| Formula | Space group | Functional | Result |
|---|---|---|---|
| trigonal LiInThBr6 | P-31c | r2SCAN+rVV10 | ratio of bulk to shear moduli (K/G) 2.84; P-wave velocity VP 2.31 km/s; shear wave velocity 1.13 km/s; average sound speed v_avg 1.27 km/s; Debye temp. 116 K; κ_min 0.24 W m⁻¹ K⁻¹ |
| RhF3 | C2/c | DFT (r2SCAN) | distance to the convex hull 100 meV per atom; E_coh per atom 3.73 eV/atom; ρ 4.99 g cm⁻³ |
| Ho2LuN3 | P-3m1 | DFT (r2SCAN) | mh (∥ ab) 0.46 m0; hole effective mass along c 0.48 m0 |
| trigonal HgSbAs | P3m1 | r2SCAN+rVV10 | Hg 5d electron count per atom (filled states) 9.9; Hg 5d-band center vs. EF (occupied states) -7.21 eV; Sb 5s electron count per atom (filled states) 1.8; Sb 5s-band center vs. EF (occupied states) -9.39 eV; Sb 5p electron count per atom (filled states) 3.2; Sb 5p-band center vs. EF (occupied states) -3.80 eV |